Simulation summary

amorphous SiO2 surface with an OH density of 4.1 nm⁻², reaction O-[C5H13O2Si]* + Ru(EtCp)2 → O-Ru(EtCp)* + [C5H13O2Si]EtCp (Ru(EtCp)2 = bis(ethylcyclopentadienyl)ruthenium) at a full inhibitor layer of trimethoxy(propyl)silane (bound by Si(nPr)(OMe)3 + H* → SiC5H13O2* + CH4O; 2.8 per nm²), 10 Pa gas pressure, 1.45 nm² cell by transition-state theory on rev-vdW-DF2//r²SCAN+rVV10 (remark: not checked against measurements; from a constrained structure, not a true saddle; one patch of a glass that a learned potential made; the slab has a lower form; with estimated vibrations) => Arrhenius activation energy of the reaction from the adsorbed state (250 °C) 5.72 eV, log10 of the rate constant of the reaction from the adsorbed state in s⁻¹ (250 °C) -44.0, log10 of the reaction probability per collision (250 °C) -57.7
MoO2(NH2)Cl2* + H* → MoO2(NH2)Cl* + HCl* on the Mo/N-terminated β-Mo2N(001) surface by rev-vdW-DF2 (remark: this method puts whole depositions too far uphill) => reaction energy (each species adsorbed separately) 0.82 eV
Si0.5Ge0.5(100)-(2×1) with H-capped dimers (one H per dimer atom) and adsorbed NbCl5, molecularly adsorbed at 0.82 per nm² by r²SCAN+rVV10 (remark: one random arrangement of the alloy) => deformation energy of the surface 0.10 eV, deformation energy of the adsorbate 0.17 eV, interaction energy of the deformed adsorbate and surface -1.05 eV, nonlocal dispersion term of the adsorption energy -0.44 eV, zero-point energy change on adsorption 0.01 eV, highest harmonic wavenumber of the adsorbate 421 cm-1
SiFCH3(a) → SiCH3(a) + F(a) on the Si-terminated (111) face of TiSi2, Strukturbericht C54 by harmonic transition-state theory on rev-vdW-DF2 (remark: this method missed its lab check on barriers) => log10 of the forward rate constant in s⁻¹ (200 °C) 4.8, log10 of the forward rate constant in s⁻¹ (300 °C) 6.2, log10 of the forward rate constant in s⁻¹ (400 °C) 7.2, log10 of the backward rate constant in s⁻¹ (300 °C, per site at unit coverages) 8.3
P21/c monoclinic phase of Hf0.5Zr0.5O2 with Al dopants at 18.8% of cation sites and charge-neutralizing O vacancies at 4.69% of sites, fully relaxed Hf13Zr13Al6O61 supercell, one special quasi-random structure by r²SCAN+rVV10 => effective coordination number of Al 4.7, mean bond length of Al 1.855 Å, effective coordination number of Hf 6.5, mean bond length of Hf 2.114 Å, effective coordination number of Zr 6.6, mean bond length of Zr 2.137 Å
the gas-phase dissociation PO(OH)2⁻ → PO(OH)⁻ + OH by ωB97M-V//ωB97X-D3(BJ) (remark: not checked against measurements) => dissociation energy at 0 K 4.47 eV
H2 on hydroxylated rutile SnO2(110) (4.7 terminal OH, 4.7 bridging OH per nm²), molecularly adsorbed at 0.78 per nm² by r²SCAN+rVV10 => net Bader charge on the adsorbate 0.00 e, vacuum level shift on adsorption 0.00 eV
amorphous InGaZnO4 of low density (5.53 g/cm³), O atom (bonded to 3 In and 1 Zn at 1.95 to 2.46 Å), defect-free, quenched sample 1 by r2SCAN (remark: such values missed their lab check; a learned potential made the glass) => quadrupole coupling C_Q of ¹⁷O 2.55 MHz, field-gradient asymmetry η 0.89
otherwise H-passivated (110) surface of Si, band of the P-H stretch of PH2 bonded to Si (2 modes per cell) at the reacting site after the step PH3(g) → PH2* + H* (at two bonded surface atoms (bare Si and bare Si)), slab model with a cell area of 1.3 nm² by PBEsol (remark: not checked against measurements; the product may have lower forms; rough, from few k-points) => infrared intensity (per cell, summed over both in-plane directions) 9.9 km/mol
unsupported (111) nanosheet comprising 5 cationic layers of orthorhombic Pca21-HfO2, polarization along c, H2O adsorbed on both sides, 2 per side per 45 Å² surface cell by r²SCAN+rVV10 (remark: not checked against measurements) => mean bond length of O bound to 3 cations (at the polarization's negative face) 2.11 Å, mean Bader charge of O bound to 3 cations (at the polarization's negative face) -1.32 e, mean bond length of O bound to 4 cations (at the polarization's negative face) 2.18 Å, mean Bader charge of O bound to 4 cations (at the polarization's negative face) -1.35 e, mean bond length of OH bound to 1 cation (at the polarization's negative face) 2.02 Å, mean Bader charge of OH bound to 1 cation (at the polarization's negative face) -0.65 e
free pair of neutral carbon and calcium atoms, most stable electronic state found, E = 0 for the dissociated atoms by scalar-relativistic MP2 (remark: not checked against measurements) => interaction energy (0.8 Å apart) 67.33 eV, interaction energy (0.9 Å apart) 38.88 eV, interaction energy (1 Å apart) 22.89 eV, interaction energy (1.1 Å apart) 13.88 eV, interaction energy (1.2 Å apart) 8.668 eV, interaction energy (1.3 Å apart) 5.475 eV
gas-phase dissociation SiMe2F(NHSiMe3) → SiMeF(NHSiMe3) + CH3 by PBE0-D3(BJ)//ωB97X-D3(BJ) (remark: not checked against measurements) => bond dissociation energy at 0 K 3.93 eV
solution-phase equilibrium [Ba(H2O)9]²⁺ ⇌ [Ba(OH)(H2O)7]⁺ + H⁺ + H2O (solvent: water) by r²SCAN-D4/SMD//B3LYP-D4 with no outer waters and a literature proton hydration energy (remark: the same calculation in ωB97M-V/SMD missed its lab check; the method's mean absolute error on like measurements is 4.0 log units) => pKa at 25 °C 15.4
gas-phase dissociation InCl3(PH3)⁺ (in loosely held pieces) → InCl3⁺ + PH3 by ωB97M-V//ωB97X-D3(BJ) (remark: not checked against measurements; DFT may falsely share the charge between the ion's pieces) => dissociation energy at 0 K 2.02 eV
Ir (Fm-3m, #225), freestanding 1.11-nm-thick (111)-oriented thin film, d = 5 ML, current parallel to [10-1], T = 300 K by PBEsol on rescaled r²SCAN geometries (remark: not checked against measurements) => ballistic conductance per width 26.4 G₀/nm, ballistic conductance per cross-sectional area 1.85 ×10¹⁵ S/m², ratio to the bulk's ballistic conductance per area 0.905, ratio to the bulk's conductivity (at the same constant relaxation time) 0.738
h-BN-like GaN with 16.7% Y substitution on the cation sublattice, layers constrained to be planar, Ga40Y8N48 SQS supercell, one configuration, coherent with wurtzite (0001) at +3% biaxial strain by HSE06 on r²SCAN+rVV10 geometries (remark: not checked against measurements) => highest filled level relative to the wurtzite film's (aligned at the anions) 0.43 eV, lowest empty level relative to the wurtzite film's (aligned at the anions) 0.18 eV
gaseous Cu(NH2), name: amidocopper by ωB97M-V without VV10//ωB97X-D3(BJ) => dipole moment 3.16 D
gas-phase reaction Si(OEt)4 + H2S → Si(OEt)3(SH) + EtOH by ωB97M-V//PBE0-D3(BJ) (remark: not checked against measurements; the barrier from the reactants' complex may be much higher) => activation enthalpy at 298 K (one step, from separated reactants) 121.1 kJ/mol, Gibbs energy of activation at 298 K and 1 bar (one step, from separated reactants) 171 kJ/mol, Gibbs energy of activation at 500 K and 1 bar (one step, from separated reactants) 205 kJ/mol, Gibbs energy of activation at 700 K and 1 bar (one step, from separated reactants) 238 kJ/mol
free pair of neutral chromium and technetium atoms, most stable electronic state found, E = 0 for the dissociated atoms by scalar-relativistic Hartree-Fock (remark: not checked against measurements) => interaction energy (0.25 Å apart) 10548.2 eV, interaction energy (0.3 Å apart) 6938.2 eV, interaction energy (0.35 Å apart) 4632.0 eV, interaction energy (0.4 Å apart) 3231.3 eV, interaction energy (0.45 Å apart) 2320.6 eV, interaction energy (0.5 Å apart) 1700.4 eV
F dopant at the O site of amorphous In-Zn-O with cation ratio In:Zn = 1:3, O site whose first shell was Zn (1.96, 1.96, 1.99 Å) and In (2.18 Å), electron chemical potential at the CBM, atomic chemical potentials set by ½F2 and ½O2 by HSE06 (relaxed in HSE06) (remark: a learned potential made the glass; not checked against measurements; one site in one model; may include the glass's own relaxation) => formation energy (charge +1) -1.19 eV, formation energy (charge -1) 1.88 eV
a Si vacancy near the interface of SiO2 on the polar faces of 4H-SiC, 6.4 Å into the 4H-SiC from interface 2, the C face, (000-1), of 4H-SiC against SiO2, at a site bonded to 4 C by r2SCAN (remark: one site in one model; shallow levels aren't counted; the defect moves or rebonds away from this site) => stable charge with the Fermi level at the VBM of 4H-SiC 2 e, stable charge with the Fermi level at the CBM of 4H-SiC -3 e
cubic BAs, V(B) center, μ_tot(q = -1) = 2 μB, μ_tot(q = -2) = 1 μB by DD-r²SCAN (remark: the spin is unsure; such values missed their lab check) => vertical emission energy if radiative (electron capture at charge -1) 0.61 eV, vertical photoionization energy (electron release from charge -2) 0.90 eV, vertical emission energy if radiative (hole capture at charge -2) 0.98 eV, vertical photoionization energy (hole release from charge -1) 1.27 eV
cyclo[CH(SiCl3)CHCHCHCH](ads) → C5H5(ads) + SiCl3(ads) over Ni/Si-terminated NiSi (111) by RPBE//rev-vdW-DF2 (remark: not checked against measurements) => reaction energy (each species adsorbed separately) -0.57 eV
free pair of neutral helium and beryllium atoms, different orbitals for different spins, lowest state found by scalar-relativistic r²SCAN => expectation value of S² (1.2 Å apart) 0.00, expectation value of S² (1.3 Å apart) 0.00, expectation value of S² (1.4 Å apart) 0.00, expectation value of S² (1.5 Å apart) 0.00, expectation value of S² (1.6 Å apart) 0.00, expectation value of S² (1.8 Å apart) 0.00
Sn5 Sr3 (Cmcm, #63), r²SCAN meta-GGA geometry, axes labelled c, a, b from longest to shortest by PBEsol => product ρλ of resistivity and mean free path (constant mean free path, along a) 44.0 ×10⁻¹⁶ Ω m², product ρλ of resistivity and mean free path (constant mean free path, along b) 27.3 ×10⁻¹⁶ Ω m², product ρλ of resistivity and mean free path (constant mean free path, along c) 28.5 ×10⁻¹⁶ Ω m², product ρλ of resistivity and mean free path (constant mean free path, from the conductivity's mean over directions) 31.7 ×10⁻¹⁶ Ω m²
fluorinated (0001)-oriented alpha-phase Al2O3, fluorine areal density 15.3×10¹⁴ cm⁻², reaction Al* + 3 F* + C2H6(g) → Al vacancy + AlF2(C2H5)(g) + HF(g) at a top Al atom (originally bonded to 3 O and 3 F), in-plane supercell area: 1.37 nm2 by HSE06-D3(BJ)//r²SCAN+rVV10 (remark: r2SCAN+rVV10 missed its lab check on which materials etch) => overall reaction energy per atom removed 6.33 eV
(111)-oriented bixbyite In2O3 with a bare surface, surface O atom (bonded to H and 3 In; 0.1 Å above the adsorbate-free surface's top heavy atom) beside reacted acetic acid (split into C2H3O2 (on In) and H (on O)), adsorbed at a surface density of 0.56 × 10¹⁴ per cm² by r²SCAN+rVV10 (remark: other products may be lower) => bond length O-H 0.96 Å, shortest bond length O-In 2.29 Å, longest bond length O-In 2.37 Å
Si2N2O (Cmc21), vacancy of N, charge -2, spin 1/2, about C1 symmetry, nucleus: N with 3 Si at 1.70 to 1.80 Å, 3.88 Å from the atom with the most spin by PBEsol on HSE06 geometries => isotropic ¹⁴N hyperfine coupling a 27.4 MHz, axial ¹⁴N hyperfine coupling b (A∥ = a + 2b) 1.44 MHz, quadrupole coupling eQVzz/h of ¹⁴N -2.06 MHz, net spin on the atom (in its Voronoi cell) 0.046 electrons
Mn substituting for Al at the Σ3 (111)[1-10] symmetric tilt grain boundary in CsCl-type IrAl, one solute atom per 0.62 nm² by RPBE (remark: not checked against measurements; the fracture surfaces are metastable) => Rice-Wang change in the work of separation per solute atom (negative if embrittling) (solute left where the cleavage finds it) 0.34 eV
CoSi2 (Fm-3m), free-standing 0.71 nm thick (100) film, 5 atomic layers, both faces Si-terminated, with 7.1 H atoms/nm² adsorbed in an ordered layer on the top face, 300 K, current along [011] by r2SCAN (remark: not checked against measurements) => ballistic conductance per width 6.70 G₀/nm, ballistic conductance per cross-sectional area 0.733 ×10¹⁵ S/m², ratio to the bulk's ballistic conductance per area 0.917, ratio to the bulk's conductivity (at the same constant relaxation time) 0.834, ratio to the clean film's ballistic conductance (along the same crystal direction) 0.934
bare TiN(100) versus amorphous SiO2 with 4.1 OH per nm², initial uptake of MoCl5 after the inhibitor thiophene (100 Pa; a full layer wherever it stays), precursor at 10 Pa by transition-state theory on optB88-vdW//r²SCAN+rVV10 (no better than guessing on published processes) (remark: r2SCAN+rVV10 missed its lab check on sticking probabilities; first steps on ideal surfaces, not a film's selectivity; one patch of a glass that a learned potential made; the slab has a lower form; this approach missed its lab check on selectivity; uptake on SiO2 may be too low; uptake on TiN(100) is rough) => log10 of the uptake rate on TiN(100) over that on SiO2 (250 °C) 0.0, log10 of the uptake rate on TiN(100) over that on SiO2 (400 °C) 0.4, log10 of the uptake rate on TiN(100) over that on SiO2 (550 °C) 1.0
aqueous reaction HF + H4O4Si2 (SMILES O[Si]1(O)O[SiH2]O1) → SiF(OH)2(OSiH2OH), non-ionized species at 1 mol·L⁻¹ in pure water, solvent not modeled explicitly by LC-ωPBE-D3(BJ)/SMD//B3LYP-D4 (remark: checked against only a few measurements; the continuum hydrates HF too weakly) => Gibbs energy of reaction at 25 °C -114.6 kJ/mol